Calculated properties

* orthorhombic HfCo2B2 in #70: r2SCAN density 9.79 g/cm³, energy above competing phases 239 meV/atom, cohesive energy 6.04 eV/atom, states at Fermi level 0.56 per eV per atom